First-principles data

ordered SnSe0.25S0.75 in Pm-3m; DFT (r2SCAN) (remark: doubtful: it includes the strain energy of another functional's geometry); formation energy -0.39 eV per atom
silica (SiO2) in P6_222; DFT (LDA); formation energy -3.14 eV per atom [experiment: SiO2 (phase not stated): formation enthalpy = -911 kJ/mol (298 K, crystalline)]
Co2CuAl in C2/c; DFT (r2SCAN) (remark: doubtful: it includes the strain energy of another functional's geometry); formation energy -0.09 eV per atom
InGa4Al3As8 in Pm; PBEsol+D3(BJ) (remark: doubtful: it includes the strain energy of another functional's geometry); formation energy -0.27 eV per atom
Ru2CoSn in Fm-3m; PET-OMat-S (machine-learned potential); formation energy 0.16 eV per atom
Al3Nb3N8 in P-6; SevenNet-l3i5 (machine-learned potential); formation energy -0.94 eV per atom
In2GaAs2Sb in Imm2; PET-MAD-S 1.6 (machine-learned potential); formation energy -0.33 eV per atom
ordered Sn0.25Si0.75 in P3m1; DFT (r2SCAN) (remark: doubtful: it includes the strain energy of another functional's geometry); formation energy 0.17 eV per atom
ordered Mg0.75Zn0.25Te in P6_3mc; PBE+D3(BJ) (remark: doubtful: it includes the strain energy of another functional's geometry); formation energy -0.66 eV per atom
Sc4AlGa3O12 in R3; SevenNet-l3i5 (machine-learned potential); formation energy -2.77 eV per atom
Hf2TiSnO8 in Immm; DFT (PBE) (remark: doubtful: it includes the strain energy of another functional's geometry); formation energy -2.89 eV per atom
TiVO4 in Cmmm; DFT (PBE) (remark: doubtful: it includes the strain energy of another functional's geometry); formation energy -2.71 eV per atom
stannite copper cadmium germanium selenide in I-42m; PET-MAD-S 1.6 (machine-learned potential); formation energy -0.42 eV per atom
1T-platinum diselenide; DFT (LDA) (remark: doubtful: it includes the strain energy of another functional's geometry); formation energy -0.42 eV per atom
Si2GeN4 in Fd-3m; PET-OMAD-S (machine-learned potential); formation energy -0.89 eV per atom
ordered Ge0.75Si0.25O2 in C2/m; WC; formation energy -1.97 eV per atom
MnGaAlSe4 in R3m; PBE+D3(BJ); formation energy -0.53 eV per atom
In5GaSbPAs4 in Pm; MACE-MPA-0 (machine-learned potential); formation energy -0.21 eV per atom
BiSbSe2Te in P2/m, two-dimensional structure, 1 layer; SevenNet-0+D3(BJ) (machine-learned potential); formation energy -0.20 eV per atom
SbAs4P3 in R3m; DFT (PBEsol); formation energy 0.09 eV per atom
Sn4GeCSi10 in Cm; DFT (r2SCAN) (remark: doubtful: it includes the strain energy of another functional's geometry); formation energy 0.30 eV per atom
PdSe2 in Pa-3; DFT (PBE); formation energy -0.26 eV per atom
RuMo3Si8 in Cmmm; DFT (PBEsol); formation energy -0.25 eV per atom
Pb3STe2 in I4/mmm; MACE-MPA-0 (machine-learned potential); formation energy -0.43 eV per atom